Computed values

## SrAg₂CoF₈ (strontium silver cobalt fluoride) [P1, No. 1]
r²SCAN+U results
stiffness matrix element C44: 24.6 GPa
stiffness matrix element C55: 25.6 GPa
stiffness matrix element C66: 28.1 GPa
stiffness matrix element C14: 8.8 GPa
stiffness matrix element C15: -4.6 GPa
stiffness matrix element C16: 4.0 GPa

## La₄AsSeS₂ [P2/m, No. 10]
r²SCAN+rVV10 results
stiffness matrix element C11: 136 GPa
stiffness matrix element C12: 42.7 GPa
stiffness matrix element C13: 61.5 GPa
stiffness matrix element C22: 136 GPa
stiffness matrix element C23: 61.7 GPa
stiffness matrix element C33: 114 GPa

## ZrTiCSe [P63mc]
DFT (r2SCAN) results
stiffness matrix element C11: 293 GPa
stiffness matrix element C12: 90.1 GPa
stiffness matrix element C13: 95.2 GPa
stiffness matrix element C33: 319 GPa
stiffness matrix element C44: 132 GPa

## CaBi₂TeO₈ [Cmmm, No. 65]
DFT (r2SCAN) results
stiffness matrix element C11: 301 GPa
stiffness matrix element C12: 8.7 GPa
stiffness matrix element C13: 81.5 GPa
stiffness matrix element C22: 254 GPa
stiffness matrix element C23: 113 GPa
stiffness matrix element C33: 275 GPa

## Ta₂Pd₃S₈ (tantalum palladium sulfide) [Pbam, No. 55]
DFT (r2SCAN) results
stiffness matrix element C11: 31.5 GPa
stiffness matrix element C12: 13.4 GPa
stiffness matrix element C13: 8.8 GPa
stiffness matrix element C22: 43.7 GPa
stiffness matrix element C23: 10.7 GPa
stiffness matrix element C33: 148 GPa

## K₂Zn₂Si₈O₁₉ [C2, No. 5]
DFT (r2SCAN) results
stiffness matrix element C11: 95.3 GPa
stiffness matrix element C12: 3.1 GPa
stiffness matrix element C13: 32.2 GPa
stiffness matrix element C22: 83.6 GPa
stiffness matrix element C23: 44.4 GPa
stiffness matrix element C33: 160 GPa

## Al₂Se₂S [C2/m, No. 12]
r²SCAN+rVV10 results
stiffness matrix element C44: 28.0 GPa
stiffness matrix element C55: 5.2 GPa
stiffness matrix element C66: 12.8 GPa
stiffness matrix element C15: -0.8 GPa
stiffness matrix element C25: 0.0 GPa
stiffness matrix element C35: -1.2 GPa

## BaPtIn intermetallic [C2/m, No. 12]
DFT (r2SCAN) results
stiffness matrix element C44: 18.7 GPa
stiffness matrix element C55: 14.5 GPa
stiffness matrix element C66: 30.3 GPa
stiffness matrix element C15: 6.2 GPa
stiffness matrix element C25: 8.4 GPa
stiffness matrix element C35: -10.7 GPa

## FeV2O6 [C2/m]
r²SCAN+U results
stiffness matrix element C44: 54.7 GPa
stiffness matrix element C55: 48.6 GPa
stiffness matrix element C66: 50.6 GPa
stiffness matrix element C15: -24.8 GPa
stiffness matrix element C25: -46.2 GPa
stiffness matrix element C35: -53.9 GPa

## Ti4Zn2N [Fd-3m]
DFT (r2SCAN) results
stiffness matrix element C11: 273 GPa
stiffness matrix element C12: 97.2 GPa
stiffness matrix element C44: 62.4 GPa

## AgPdO₂ (silver palladium oxide) [Pmmm, No. 47]
DFT (r2SCAN) results
stiffness matrix element C44: 20.4 GPa
stiffness matrix element C55: 5.4 GPa
stiffness matrix element C66: 7.7 GPa

## Ca₂BiSbO₆ [R-3, No. 148]
DFT (r2SCAN) results
stiffness matrix element C11: 246 GPa
stiffness matrix element C12: 112 GPa
stiffness matrix element C13: 76.6 GPa
stiffness matrix element C33: 180 GPa
stiffness matrix element C44: 60.1 GPa
stiffness matrix element C14: -10.3 GPa

## YSc₂Mg₅ intermetallic [I4/mmm, No. 139]
DFT (r2SCAN) results
stiffness matrix element C11: 105 GPa
stiffness matrix element C12: -3.5 GPa
stiffness matrix element C13: 37.3 GPa
stiffness matrix element C33: 64.1 GPa
stiffness matrix element C44: 48.0 GPa
stiffness matrix element C66: 14.6 GPa

## Y₉In₃O₂ (yttrium indium oxide) [P-3m1, No. 164]
DFT (r2SCAN) results
stiffness matrix element C11: 132 GPa
stiffness matrix element C12: 45.0 GPa
stiffness matrix element C13: 37.4 GPa
stiffness matrix element C33: 140 GPa
stiffness matrix element C44: 38.5 GPa
stiffness matrix element C14: -7.8 GPa

## LaScGa intermetallic [P4/nmm, No. 129]
DFT (r2SCAN) results
stiffness matrix element C11: 93.5 GPa
stiffness matrix element C12: 18.5 GPa
stiffness matrix element C13: 47.1 GPa
stiffness matrix element C33: 73.5 GPa
stiffness matrix element C44: 14.9 GPa
stiffness matrix element C66: 44.2 GPa

## La2NiIrO6 [P21/c]
r²SCAN+U results
stiffness matrix element C46: 1.4 GPa

## KAu₄Sn₆ intermetallic [Fddd, No. 70]
DFT (r2SCAN) results
stiffness matrix element C44: 17.3 GPa
stiffness matrix element C55: 35.3 GPa
stiffness matrix element C66: 24.1 GPa

## Ag2In2GeO6 [C2/m]
DFT (r2SCAN) results
stiffness matrix element C44: 5.6 GPa
stiffness matrix element C55: 9.5 GPa
stiffness matrix element C66: 70.2 GPa
stiffness matrix element C15: 7.8 GPa
stiffness matrix element C25: 7.8 GPa
stiffness matrix element C35: 29.9 GPa

## Pb₃O(OH)₂I₂ [C2/m, No. 12]
DFT (r2SCAN) results
stiffness matrix element C11: 17.6 GPa
stiffness matrix element C12: 12.4 GPa
stiffness matrix element C13: 8.8 GPa
stiffness matrix element C22: 58.5 GPa
stiffness matrix element C23: 10.8 GPa
stiffness matrix element C33: 24.4 GPa

## K₄MnMo₃O₁₂ (potassium manganese molybdenum oxide) [P-1, No. 2]
r²SCAN+U results
stiffness matrix element C45: 0.4 GPa
stiffness matrix element C46: -0.8 GPa
stiffness matrix element C56: 1.1 GPa

## LaMg₄Ru intermetallic [Pmma, No. 51]
DFT (r2SCAN) results
stiffness matrix element C44: 32.6 GPa
stiffness matrix element C55: 33.4 GPa
stiffness matrix element C66: 42.1 GPa

## D022 VAl3 [I4/mmm]
DFT (r2SCAN) results
stiffness matrix element C11: 245 GPa
stiffness matrix element C12: 102 GPa
stiffness matrix element C13: 52.5 GPa
stiffness matrix element C33: 286 GPa
stiffness matrix element C44: 116 GPa
stiffness matrix element C66: 149 GPa

## C₁₀H₁₂Cl₂CuO₆ [C2/c, No. 15]
r²SCAN+rVV10 results
stiffness matrix element C11: 24.0 GPa
stiffness matrix element C12: 10.1 GPa
stiffness matrix element C13: 10.5 GPa
stiffness matrix element C22: 171 GPa
stiffness matrix element C23: 13.7 GPa
stiffness matrix element C33: 25.9 GPa

## Sr₅Si₃F [I4/mcm, No. 140]
DFT (r2SCAN) results
stiffness matrix element C11: 77.0 GPa
stiffness matrix element C12: 15.6 GPa
stiffness matrix element C13: 25.7 GPa
stiffness matrix element C33: 61.7 GPa
stiffness matrix element C44: 29.7 GPa
stiffness matrix element C66: 27.1 GPa